At the the Boltzmann equation for a metal (r2SCAN, scaled by Ziman's formula, with PBEsol's spin-orbit correction) level, Lu2NS in P63/mmc, hexagonal shows a ρph(77 K) from Ziman's formula (r2SCAN, with any SOC correction) of 4.13 micro-ohm cm.

According to the Boltzmann equation for a metal (r2SCAN, scaled by Ziman's formula, with PBEsol's spin-orbit correction), tetradymite-type Hf2PTe2 has a ρph(77 K) from Ziman's formula (r2SCAN, with any SOC correction) of 8.87 micro-ohm cm.

At the the Boltzmann equation for a metal (r2SCAN, scaled by Ziman's formula, with PBEsol's spin-orbit correction) level, Hf5Zr2N2 in C2/m, monoclinic shows a ρph(77 K) from Ziman's formula (r2SCAN, with any SOC correction) of 26.93 micro-ohm cm.

According to the Boltzmann equation for a metal (r2SCAN, scaled by Ziman's formula, with PBEsol's spin-orbit correction), Mg3Ir2In2 in R-3m, rhombohedral has a ρph(77 K) from Ziman's formula (r2SCAN, with any SOC correction) of 5.03 micro-ohm cm.

According to the Boltzmann equation for a metal (r2SCAN, scaled by Ziman's formula, with PBEsol's spin-orbit correction), tin sesquiselenide in P-3m1, trigonal has a ρph(77 K) from Ziman's formula (r2SCAN, with any SOC correction) of 27.46 micro-ohm cm.

At the the Boltzmann equation for a metal (r2SCAN, scaled by Ziman's formula, with PBEsol's spin-orbit correction) level, Zr5Pb3 in P63/mcm, hexagonal shows a ρph(77 K) from Ziman's formula (r2SCAN, with any SOC correction) of 15.91 micro-ohm cm.

According to the Boltzmann equation for a metal (r2SCAN, scaled by Ziman's formula, with PBEsol's spin-orbit correction), Hf2ReAg in P4/mmm has a ρph(77 K) from Ziman's formula (r2SCAN, with any SOC correction) of 6.11 micro-ohm cm.

According to the Boltzmann equation for a metal (r2SCAN, scaled by Ziman's formula, with PBEsol's spin-orbit correction), rutile-type iridium dioxide has a ρph(77 K) from Ziman's formula (r2SCAN, with any SOC correction) of 0.74 micro-ohm cm.

At the the Boltzmann equation for a metal (r2SCAN, scaled by Ziman's formula, with PBEsol's spin-orbit correction) level, TaW7 in Im-3m, cubic (spin-orbit: if heavy) shows a ρph(77 K) from Ziman's formula (r2SCAN, with any SOC correction) of 0.67 micro-ohm cm.

At the the Boltzmann equation for a metal (r2SCAN, scaled by Ziman's formula, with PBEsol's spin-orbit correction) level, AuInAl in F-43m (spin-orbit: if heavy) shows a ρph(77 K) from Ziman's formula (r2SCAN, with any SOC correction) of 1.32 micro-ohm cm.

According to the Boltzmann equation for a metal (r2SCAN, scaled by Ziman's formula, with PBEsol's spin-orbit correction), LaSnBi in Cmcm, orthorhombic has a ρph(77 K) from Ziman's formula (r2SCAN, with any SOC correction) of 7.84 micro-ohm cm.

At the the Boltzmann equation for a metal (r2SCAN, scaled by Ziman's formula, with PBEsol's spin-orbit correction) level, BiIn4Te3 in I4/mmm, tetragonal shows a ρph(77 K) from Ziman's formula (r2SCAN, with any SOC correction) of 5.44 micro-ohm cm.

At the the Boltzmann equation for a metal (r2SCAN, scaled by Ziman's formula, with PBEsol's spin-orbit correction) level, hafnium digermanide in Cmcm, orthorhombic shows a ρph(77 K) from Ziman's formula (r2SCAN, with any SOC correction) of 4.54 micro-ohm cm.

According to the Boltzmann equation for a metal (r2SCAN, scaled by Ziman's formula, with PBEsol's spin-orbit correction), Hf2GaC in P63/mmc, hexagonal has a ρph(77 K) from Ziman's formula (r2SCAN, with any SOC correction) of 3.41 micro-ohm cm.

According to the Boltzmann equation for a metal (r2SCAN, scaled by Ziman's formula, with PBEsol's spin-orbit correction), Zr4AuIn3 in P4/mmm, tetragonal has a ρph(77 K) from Ziman's formula (r2SCAN, with any SOC correction) of 4.95 micro-ohm cm.

At the the Boltzmann equation for a metal (r2SCAN, scaled by Ziman's formula, with PBEsol's spin-orbit correction) level, 1T-RhTe2 in P-3m1 shows a ρph(77 K) from Ziman's formula (r2SCAN, with any SOC correction) of 7.35 micro-ohm cm.

According to the Boltzmann equation for a metal (r2SCAN, scaled by Ziman's formula, with PBEsol's spin-orbit correction), WSi in P4/nmm, tetragonal has a ρph(77 K) from Ziman's formula (r2SCAN, with any SOC correction) of 1.92 micro-ohm cm.

At the the Boltzmann equation for a metal (r2SCAN, scaled by Ziman's formula, with PBEsol's spin-orbit correction) level, AuI2 in C2/m, monoclinic shows a ρph(77 K) from Ziman's formula (r2SCAN, with any SOC correction) of 23.15 micro-ohm cm.

According to the Boltzmann equation for a metal (r2SCAN, scaled by Ziman's formula, with PBEsol's spin-orbit correction), ordered Hf0.5Zr0.5TiP in I4mm, tetragonal has a ρph(77 K) from Ziman's formula (r2SCAN, with any SOC correction) of 1.87 micro-ohm cm.

At the the Boltzmann equation for a metal (r2SCAN, scaled by Ziman's formula, with PBEsol's spin-orbit correction) level, HfNbC2 in R-3m, rhombohedral shows a ρph(77 K) from Ziman's formula (r2SCAN, with any SOC correction) of 2.25 micro-ohm cm.

According to the Boltzmann equation for a metal (r2SCAN, scaled by Ziman's formula, with PBEsol's spin-orbit correction), Sc4Ir7Si6 in Im-3m has a ρph(77 K) from Ziman's formula (r2SCAN, with any SOC correction) of 8.14 micro-ohm cm.

According to the Boltzmann equation for a metal (r2SCAN, scaled by Ziman's formula, with PBEsol's spin-orbit correction), Ir3Zn in Imm2, orthorhombic has a ρph(77 K) from Ziman's formula (r2SCAN, with any SOC correction) of 2.42 micro-ohm cm.

According to the Boltzmann equation for a metal (r2SCAN, scaled by Ziman's formula, with PBEsol's spin-orbit correction), Y3HfN4 in C2/m, monoclinic (spin-orbit: if heavy) has a ρph(77 K) from Ziman's formula (r2SCAN, with any SOC correction) of 0.97 micro-ohm cm.

At the the Boltzmann equation for a metal (r2SCAN, scaled by Ziman's formula, with PBEsol's spin-orbit correction) level, TiTaN in P3m1, trigonal shows a ρph(77 K) from Ziman's formula (r2SCAN, with any SOC correction) of 2.04 micro-ohm cm.

According to the Boltzmann equation for a metal (r2SCAN, scaled by Ziman's formula, with PBEsol's spin-orbit correction), Hf2Zr2N3 in C2/m, monoclinic has a ρph(77 K) from Ziman's formula (r2SCAN, with any SOC correction) of 3.69 micro-ohm cm.

At the the Boltzmann equation for a metal (r2SCAN, scaled by Ziman's formula, with PBEsol's spin-orbit correction) level, fluorite-type PtSn2 in Fm-3m, cubic shows a ρph(77 K) from Ziman's formula (r2SCAN, with any SOC correction) of 3.02 micro-ohm cm.

According to the Boltzmann equation for a metal (r2SCAN, scaled by Ziman's formula, with PBEsol's spin-orbit correction), Zr6CoSb2 in P-62m, hexagonal has a ρph(77 K) from Ziman's formula (r2SCAN, with any SOC correction) of 10.13 micro-ohm cm.

At the the Boltzmann equation for a metal (r2SCAN, scaled by Ziman's formula, with PBEsol's spin-orbit correction) level, D03 TaW3 shows a ρph(77 K) from Ziman's formula (r2SCAN, with any SOC correction) of 0.67 micro-ohm cm.

At the the Boltzmann equation for a metal (r2SCAN, scaled by Ziman's formula, with PBEsol's spin-orbit correction) level, Hf3Tc2In in P4/mmm, tetragonal shows a ρph(77 K) from Ziman's formula (r2SCAN, with any SOC correction) of 3.88 micro-ohm cm.

At the the Boltzmann equation for a metal (r2SCAN, scaled by Ziman's formula, with PBEsol's spin-orbit correction) level, Ni2HfSb in P63/mmc shows a ρph(77 K) from Ziman's formula (r2SCAN, with any SOC correction) of 8.73 micro-ohm cm.